Task: estimate the r2SCAN+rVV10 result for K3I2Br (Immm).
Answer: electron band mass 0.36 m_0

Task: estimate the DFT-r2SCAN result for α-MnTe (P6$_3$/mmc, hexagonal).
Answer: net magnetization 0.0 μB per atom

Task: estimate the DFT-HSE06 result for Ag2CrO2(PO4) (C2/m).
Answer: theoretical band gap 1.8 eV

Q: What does r2SCAN shifted to the HSE06 gap give for PdCuBi$_2$O$_6$ (P2$_1$/c, monoclinic)?
A: The theoretical absorption onset energy minus bandgap is 0.12 eV, the direct-transition absorption onset at α = 10 × 10⁴ cm⁻¹ is 2.01 eV, the direct absorption coefficient at 589 nm is 17 per μm and the ideal solar conversion efficiency of a 0.5 micron thick PV cell without phonon-assisted absorption is 22.7 %.

Task: estimate the DFT-r2SCAN result for Ru$_5$MgY$_2$B$_2$ (P4/mbm, tetragonal).
Answer: spectral width of the indefinite-permittivity range 0.00 eV and average interband contribution to Im(ε) in the 800–2500 nm range 45

Task: estimate the DFT-r2SCAN result for SnAuV$_6$ (Amm2, orthorhombic).
Answer: density of states at the Fermi energy 0.63 per eV per atom

Q: What does DFT-HSE06 give for WHfK$_2$O$_6$ (Fm$\bar{3}$m, cubic)?
A: The theoretical lowest direct bandgap is 3.43 eV, the theoretical E$_g$ (with SOC) is 3.29 eV and the theoretical direct band gap with SOC is 3.29 eV.

Task: estimate the DFT-HSE06 result for Y$_2$SiO$_7$C (P$\bar{1}$, triclinic).
Answer: theoretical lowest direct bandgap 6.93 eV and theoretical E$_g$ (with SOC) 6.88 eV

Q: What does r2SCAN+U give for FrNpBr6 (R-3m)?
A: The average partial charge on francium by Bader partitioning is 0.89 e, the average partial charge on neptunium by Bader partitioning is 2.17 e and the average partial charge on bromine by Bader partitioning is -0.51 e.

Task: estimate the DFT-r2SCAN result for IrRhCoFe (Pmmm, orthorhombic).
Answer: Fe 3d contribution to N(E$_F$) in states per eV per Fe atom 0.25, Co 3d contribution to N(E$_F$) in states per eV per Co atom 0.56, Rh 4d contribution to N(E$_F$) in states per eV per Rh atom 0.56 and Ir 5d contribution to N(E$_F$) in states per eV per Ir atom 0.62

Q: What does DFT-r2SCAN give for Al$_3$Ni$_4$Sc$_2$ (Cmce, orthorhombic)?
A: The enthalpy of formation is -0.6 eV atom⁻¹.

Q: What does DFT-r2SCAN give for NbTl$_2$CsF$_8$ (P2/m, monoclinic)?
A: The formation energy relative to the convex hull is 80 meV/atom, the E$_{coh}$ is 4.37 eV atom⁻¹, the volumetric mass density is 4.83 g/cm3 and the spin-orbit-corrected formation energy per atom is -2.818 eV atom⁻¹.

Q: What does r2SCAN+rVV10 give for CeLaO$_2$Br$_2$ (P4mm, tetragonal)?
A: The absolute value of the nuclear quadrupole coupling constant of oxygen is 0.247 MHz and the highest-frequency O NQR line is 0.070 MHz.

Q: What does r2SCAN+U give for Sn$_2$CeCsBr$_8$ (P$\bar{1}$, triclinic)?
A: The energy separation to the next valence band of the same spin is 0.46 eV and the energy distance to the opposite-spin VBM is 0.44 eV.

Task: estimate the DFT-HSE06 result for Al$_3$LaCaO$_7$ (Cmm2, orthorhombic).
Answer: theoretical band gap 6.0 eV

Task: estimate the DFT-HSE06 result for NbBi$_3$O$_7$ (P$\bar{1}$, triclinic).
Answer: theoretical lowest direct bandgap 3.78 eV, theoretical E$_g$ (with SOC) 3.23 eV and theoretical direct band gap with SOC 3.33 eV